Crystal & Symmetry & System & Functional & Result \\
\hline
P1 Pd5 Sn1 & P4/mmm, no. 123 & point defect Sb_Sn, on 1 of 4 sublattice sites & OFR2 & density of states within about 0.4 eV of the Fermi level 0.438 states/eV per atom \\
Fe4 Hf1 Mg1 & F4̄3m, no. 216 & point defect Fe_Hf⁰, calculated in a cell of 24 atoms & optB86b-vdW & density of states within about 0.4 eV of the Fermi level 0.879 states/eV per atom; spin polarisation near the Fermi level 2.46 %; net spin moment of the cell 26.36 μB; largest spin moment on one atom 2.557 μB \\
RuN2 & Pnnm & C substituting for N, 12.5% C & HSE06 & density of states within about 0.4 eV of the Fermi level 0.205 states/eV per atom \\
Ge4 Si1 Sn7 & P3m1, no. 156 & point defect Si_Ge⁰ (site 1 of 4), calculated in a cell of 36 atoms & HSE03 & density of states within about 0.4 eV of the Fermi level 0.079 states/eV per atom \\